Calculated properties

GaIn3N3As in Amm2, no. 38
functional: GGA-PBEsol
formation energy: -0.02 eV/atom

LaNaAsI in P4/mmm, no. 123
functional: r²SCAN
remark: doubtful
hole mass (harmonic mean over directions): 0.227 m_e

Ga4Sb3N in P-43m, no. 215
functional: r²SCAN+SOC
remark: doubtful
density of states within about 0.2 eV of the Fermi level: 0.338 states/eV per atom

Ti in Im-3m, no. 229
functional: GFN1-xTB (tight binding)
energy relative to the fcc structure: 151.0 meV/atom

ZnHgTe2 in R3m, no. 160, (0001)-plane biaxial strain: +2.4%, cell clamped out of plane
functional: Stillinger-Weber (force field)
energy relative to the unstrained cell: 12.63 meV/atom
mean in-plane stress, positive in tension: 2.617 GPa

NaSbTe2 in P4/mmm
functional: GGA-PBE
bulk modulus: 37 GPa

Y2Se2Te in I-4m2, no. 119
functional: mBJ
calculated smallest direct gap: 1.194 eV

AsSbO4 in Pnna, no. 52
functional: r²SCAN
formation energy: -1.35 eV/atom

MoHfO4 in P4/mmm, no. 123
functional: GGA-PBEsol
remark: not the ground state
density: 9.184 g/cm³
mean distance to the nearest neighbour: 2.142 Å
lattice constant a: 3.514 Å
lattice constant c: 4.955 Å
mean distance from the Mo site to its 4 nearest neighbours: 2.139 Å

AlTi2N3 in P63mc, no. 186, cell parameters taken from In2AlN3
functional: optB88-vdW
density of states within about 0.4 eV of the Fermi level: 0.606 states/eV per atom

MnFeAgO4 in Imma, no. 74
functional: PET-OMat-S (machine-learned potential)
remark: not the ground state; without LO-TO splitting
highest zone-center phonon frequency: 601 cm-1

BeCl2 in P-3m1, no. 164
functional: r²SCAN+D3(BJ)
formation energy: -1.39 eV/atom
expt.: BeCl2 (phase not stated): formation enthalpy -1.694 eV/atom (298.15 K)